DFT results

When near-interfacial V_O defect with one N atom added, a-SiO2 on a-InGaZnO4 (1.2 angstroms inside the InGaZnO4 (amorphous) from interface 2) is calculated with HISS (remark: one site in one model; a metastable level in HSE06; includes a wider rearrangement of the stack; the same calculation in HSE06 missed its lab check), the E_t − E_v (+2/+1), a-InGaZnO4 is 2.01 eV and the E_t − E_v (+1/0), a-InGaZnO4 is 1.61 eV.
We ran hybrid DFT (HSE06) on an O vacancy with 2 neighboring O replaced by 2 N, near the a-Al2O3/a-InGaZnO4 interface (0.2 angstroms inside the InGaZnO4 (amorphous) from interface 1) (remark: one site in one model; includes a wider rearrangement of the stack; an unsure charge correction; this method missed its lab check) and found that its E_t − E_v (+4/0), a-InGaZnO4 is 2.58 eV.